formula & system & method & result \\
\hline
gaseous Mg(NEtMe)2 & - & PBE0-D3(BJ) & distance from the central Mg to the ligand N atom 1.904 Å; IAO charge on the central Mg 1.59 e; net Bader charge on the Mg center 1.68 e \\
gaseous Mg(NH2)(OtBu)⁺ & doublet, rearranged, cation of: amido(tert-butoxo)magnesium & ωB97X-D3(BJ) & R_Mg–N 2.101 Å; R_Mg–O 1.795 Å \\
gaseous Mg(NH2)2 & - & PBE0-D3(BJ) & distance from the central Mg to the ligand N atom 1.886 Å; IAO charge on the central Mg 1.63 e; net Bader charge on the Mg center 1.70 e \\